First-principles data

| Crystal | Theory | Remark | Result |
|---|---|---|---|
| dissociative electron attachment to gas-phase NbF4(NCO) yielding F⁻ and NbF3(NCO) | ωB97M-V//ωB97X-D3(BJ) | not checked against measurements | thermochemical threshold at 0 K 1.79 eV |
| surface-bound Ti(C2H5)(CH3)Cl2 on aluminum-terminated Al3Ti(110) | rev-vdW-DF2 | - | d(C–C) in the adsorbate 1.54 Å; d_Ti–Cl of the adsorbed species 2.46 Å |